First-principles data

Crystal & Case & Functional & Remark & Intrinsic barrier from the adsorbed state [eV] & E$_{TS}$ relative to the separated reactants [eV] & Energy barrier of the back reaction from the adsorbed products [eV] \\
\hline
α-cristobalite SiO2(101) with 2.4 OSiMe3 and 2.4 OH per nm² & etch step (*O)Si(CH3)3 + HCl(g) → *OH + SiCl(CH3)3(g) (HCl breaking the last Si-O back bond), 1.63 nm² cell & r2SCAN+rVV10 & this method missed its lab check on barriers & 1.74 & 1.26 & 1.74 \\